{"compound": "Rh5V3", "space_group": "Amm2, No. 38", "method": "r²SCAN", "mean imaginary relative permittivity ε″ due to interband transitions in the 800–2500 nm range": 67.0, "volume-normalized absorption cross-section of a small spherical particle in water, averaged over λ = 700–1350 nm [μm² per μm³]": 2.23, "volume-normalized absorption cross-section of a small spherical particle in water, averaged over λ = 400–700 nm [μm² per μm³]": 6.7}
{"compound": "Ru2ScB3", "space_group": "Cmcm, No. 63", "method": "r²SCAN", "mean imaginary relative permittivity ε″ due to interband transitions in the 800–2500 nm range": 19.9, "volume-normalized absorption cross-section of a small spherical particle in water, averaged over λ = 700–1350 nm [μm² per μm³]": 3.24, "volume-normalized absorption cross-section of a small spherical particle in water, averaged over λ = 400–700 nm [μm² per μm³]": 8.0}
{"compound": "Sc3Al", "space_group": "P63/mmc", "method": "r²SCAN", "mean imaginary relative permittivity ε″ due to interband transitions in the 800–2500 nm range": 29.1, "volume-normalized absorption cross-section of a small spherical particle in water, averaged over λ = 700–1350 nm [μm² per μm³]": 5.4, "volume-normalized absorption cross-section of a small spherical particle in water, averaged over λ = 400–700 nm [μm² per μm³]": 19.4}
{"compound": "Ti2SbP", "space_group": "P6_3/mmc, No. 194", "method": "r²SCAN", "mean imaginary relative permittivity ε″ due to interband transitions in the 800–2500 nm range": 35.3, "volume-normalized absorption cross-section of a small spherical particle in water, averaged over λ = 700–1350 nm [μm² per μm³]": 5.6, "volume-normalized absorption cross-section of a small spherical particle in water, averaged over λ = 400–700 nm [μm² per μm³]": 11.7}
{"compound": "Rh2HfSi", "space_group": "Cmcm", "method": "r²SCAN", "mean imaginary relative permittivity ε″ due to interband transitions in the 800–2500 nm range": 23.5, "volume-normalized absorption cross-section of a small spherical particle in water, averaged over λ = 700–1350 nm [μm² per μm³]": 4.4, "volume-normalized absorption cross-section of a small spherical particle in water, averaged over λ = 400–700 nm [μm² per μm³]": 12.5}
{"compound": "AlMoZr", "space_group": "Cmcm, No. 63", "method": "r²SCAN", "mean imaginary relative permittivity ε″ due to interband transitions in the 800–2500 nm range": 45.6, "volume-normalized absorption cross-section of a small spherical particle in water, averaged over λ = 700–1350 nm [μm² per μm³]": 3.9, "volume-normalized absorption cross-section of a small spherical particle in water, averaged over λ = 400–700 nm [μm² per μm³]": 13.6}
{"compound": "BiSn2Ba", "space_group": "Cm, No. 8", "method": "r²SCAN+rVV10", "mean imaginary relative permittivity ε″ due to interband transitions in the 800–2500 nm range": 50.9, "volume-normalized absorption cross-section of a small spherical particle in water, averaged over λ = 700–1350 nm [μm² per μm³]": 4.1, "volume-normalized absorption cross-section of a small spherical particle in water, averaged over λ = 400–700 nm [μm² per μm³]": 15.6}
{"compound": "Ti7TaC8", "space_group": "Fm-3m", "method": "r²SCAN", "mean imaginary relative permittivity ε″ due to interband transitions in the 800–2500 nm range": 11.5, "volume-normalized absorption cross-section of a small spherical particle in water, averaged over λ = 700–1350 nm [μm² per μm³]": 5.7, "volume-normalized absorption cross-section of a small spherical particle in water, averaged over λ = 400–700 nm [μm² per μm³]": 9.9}
{"compound": "Li2YSi2", "space_group": "I4/mmm", "method": "r²SCAN+rVV10", "mean imaginary relative permittivity ε″ due to interband transitions in the 800–2500 nm range": 18.1, "volume-normalized absorption cross-section of a small spherical particle in water, averaged over λ = 700–1350 nm [μm² per μm³]": 8.0, "volume-normalized absorption cross-section of a small spherical particle in water, averaged over λ = 400–700 nm [μm² per μm³]": 17.1}
{"compound": "Ta6Nb5Rh", "space_group": "Immm", "method": "r²SCAN", "mean imaginary relative permittivity ε″ due to interband transitions in the 800–2500 nm range": 42.8, "volume-normalized absorption cross-section of a small spherical particle in water, averaged over λ = 700–1350 nm [μm² per μm³]": 3.8, "volume-normalized absorption cross-section of a small spherical particle in water, averaged over λ = 400–700 nm [μm² per μm³]": 13.8}
{"compound": "SnTi3O", "space_group": "Pm-3m, No. 221", "method": "r²SCAN", "mean imaginary relative permittivity ε″ due to interband transitions in the 800–2500 nm range": 32.2, "volume-normalized absorption cross-section of a small spherical particle in water, averaged over λ = 700–1350 nm [μm² per μm³]": 3.7, "volume-normalized absorption cross-section of a small spherical particle in water, averaged over λ = 400–700 nm [μm² per μm³]": 18.2}
{"compound": "Bi3Sc4Se", "space_group": "Cmmm, No. 65", "method": "r²SCAN", "mean imaginary relative permittivity ε″ due to interband transitions in the 800–2500 nm range": 10.8, "volume-normalized absorption cross-section of a small spherical particle in water, averaged over λ = 700–1350 nm [μm² per μm³]": 5.7, "volume-normalized absorption cross-section of a small spherical particle in water, averaged over λ = 400–700 nm [μm² per μm³]": 12.8}
{"compound": "Ti3Ge", "space_group": "I-4", "method": "r²SCAN", "mean imaginary relative permittivity ε″ due to interband transitions in the 800–2500 nm range": 38.3, "volume-normalized absorption cross-section of a small spherical particle in water, averaged over λ = 700–1350 nm [μm² per μm³]": 4.9, "volume-normalized absorption cross-section of a small spherical particle in water, averaged over λ = 400–700 nm [μm² per μm³]": 14.8}
{"compound": "Ti4SiC2", "space_group": "Cmcm, No. 63", "method": "r²SCAN", "mean imaginary relative permittivity ε″ due to interband transitions in the 800–2500 nm range": 27.7, "volume-normalized absorption cross-section of a small spherical particle in water, averaged over λ = 700–1350 nm [μm² per μm³]": 6.4, "volume-normalized absorption cross-section of a small spherical particle in water, averaged over λ = 400–700 nm [μm² per μm³]": 11.7}
{"compound": "MoTaTi", "space_group": "C2/m, No. 12", "method": "r²SCAN", "mean imaginary relative permittivity ε″ due to interband transitions in the 800–2500 nm range": 57.7, "volume-normalized absorption cross-section of a small spherical particle in water, averaged over λ = 700–1350 nm [μm² per μm³]": 4.2, "volume-normalized absorption cross-section of a small spherical particle in water, averaged over λ = 400–700 nm [μm² per μm³]": 11.4}
{"compound": "Co2Fe13", "space_group": "C2/m, No. 12", "method": "r²SCAN", "mean imaginary relative permittivity ε″ due to interband transitions in the 800–2500 nm range": 22.2, "volume-normalized absorption cross-section of a small spherical particle in water, averaged over λ = 700–1350 nm [μm² per μm³]": 5.9, "volume-normalized absorption cross-section of a small spherical particle in water, averaged over λ = 400–700 nm [μm² per μm³]": 14.8}